Calculated properties

With r²SCAN, we obtain for TaMnAl (No. 166) a product of resistivity and electron mean free path along the least favourable axis of 33.4 ×10⁻¹⁶ Ω m².

Calculations on ZrNi6Ga (P4/mmm) with r²SCAN yield a G-modulus of 84.0 GPa, a tensile modulus of 220 GPa, a transverse contraction ratio of 0.31, a mass density of 8.93 g/cm^3, an inverse volume compressibility of 195 GPa and a universal anisotropy of 0.85.

With r²SCAN, we obtain for Tb5Ir4Ge10 (No. 127) a 4p orbital population per Ge atom (occupied states) of 2.8 and an E_F-referenced center of mass of the occupied Ge 4p partial DOS of -3.40 eV.

Calculations on RbNaS (No. 129) with r2SCAN+rVV10 shifted to the HSE06 gap yield a n_o(589 nm) of 1.91 and a refractive index at 589 nm for light polarized along c of 1.94.